Task: estimate the PBE result for ZrCdO$_3$ (R3c).
Answer: electron band mass 0.41 m0

Task: estimate the rSCAN result for Ga$_5$P$_2$As$_3$ (Imm2).
Answer: electron band mass 0.08 m0

Task: estimate the r2SCAN+rVV10 result for portlandite CaH$_2$O$_2$.
Answer: electron band mass 0.48 m0

Q: What does PBEsol give for AlInCu$_2$O$_4$ (C2/m)?
A: The electron band mass is 0.51 m0.

Task: estimate the AM05 result for Mg$_2$GeSiO$_6$ (R3).
Answer: electron band mass 0.41 m0

Task: estimate the LDA result for Sr2InTaO6 (P4/mmm).
Answer: electron band mass 0.44 m0

Task: estimate the LDA result for Be$_3$Cd$_3$S$_5$Se (P3m1).
Answer: electron band mass 0.21 m0

Task: estimate the PBEsol result for HgYCsSe$_3$ (Cmcm).
Answer: electron band mass 0.21 m0

Task: estimate the PBEsol result for Al$_2$GaIn$_2$P$_5$ (Cm) (remark: doubtful).
Answer: electron band mass 0.34 m0

Task: estimate the SCAN result for rhombohedral KNbO3 (R3m).
Answer: electron band mass 0.82 m0

Task: estimate the r2SCAN result for InAlPAs (Pm) (-1.5% uniaxial strain along [010]) (remark: doubtful).
Answer: electron band mass 0.34 m0

Task: estimate the PBEsol result for Ag2AlInTe4 (I-4).
Answer: electron band mass 0.06 m0

Q: What does PBE give for rutile HfO$_2$?
A: The electron band mass is 0.74 m0.

Task: estimate the PBE result for Ti$_2$ZrBa$_3$O$_9$ (Amm2) (under biaxial strain of +3% in the (100) plane).
Answer: electron band mass 0.95 m0

Task: estimate the PBE result for langasite-type Sr$_3$Al$_3$Si$_2$TaO$_{14}$.
Answer: electron band mass 1.32 m0

Task: estimate the PBE result for TiHfO$_4$ (Pmmm) (uniaxial [010] strain of +0.75%) (remark: doubtful).
Answer: electron band mass 1.02 m0

Q: What does PBE give for AlGa$_2$ScO$_6$ (R3) (under biaxial strain of -1.5% in the (0001) plane)?
A: The electron band mass is 0.39 m0.

Q: What does PBEsol give for PbLi$_2$GeS$_4$ (I-4)?
A: The electron band mass is 0.92 m0.

Task: estimate the GFN1-xTB (tight binding) result for a two-dimensional (2D) nanosheet of MoW$_2$S$_6$ (under an in-plane biaxial strain of +0.5%).
Answer: electron band mass 0.46 m0

Q: What does PBE+D3(BJ) give for Mg$_6$S$_5$Se (P3m1)?
A: The electron band mass is 0.25 m0.

Task: estimate the PBE result for Ti$_2$PbBaO$_6$ (Pm) (under biaxial strain of -0.5% in the (001) plane).
Answer: electron band mass 0.75 m0

Task: estimate the PBEsol result for Al$_3$Sc$_5$N$_8$ (R-3m) (pressure: 4 GPa) (remark: doubtful: the gap is so narrow that the bands may be inverted).
Answer: electron band mass 0.30 m0

Task: estimate the PBE result for BiNbTe5 (Pm) (remark: doubtful).
Answer: electron band mass 1.96 m0

Task: estimate the rSCAN result for MgZnGe2O6 (Cm).
Answer: electron band mass 0.27 m0

Task: estimate the PBE result for zinc-blende ZnS (F-43m) (+2.4% (001) biaxial strain, out-of-plane dimension fixed).
Answer: electron band mass 0.17 m0
In the lab, unstrained ZnS (zincblende, F-43m) shows an electron mass of 0.34 m_e (average mass at zone centre).

Q: What does PBE+D3(BJ) give for Al$_4$Se$_3$S (P3m1)?
A: The electron band mass is 0.77 m0.

Q: What does LDA give for AgCl4In (#12)?
A: The electron band mass is 0.42 m0.

Q: What does PBEsol give for h-BN (P63/mmc) (+1.6% uniaxial strain along [11-20])?
A: The electron band mass is 0.52 m0.

Q: What does mBJ give for Cd3In2O6 (R3m)?
A: The electron band mass is 0.28 m0.

Q: What does PBE give for SnC (P3m1)?
A: The electron band mass is 0.07 m0.

Task: estimate the PBEsol+D3(BJ) result for Pb2In2O5 (Ima2).
Answer: electron band mass 0.34 m0

Task: estimate the PBEsol result for Nb$_2$ScLaO$_8$ (I-4) (uniaxial [001] strain of +3%) (remark: doubtful).
Answer: electron band mass 3.20 m0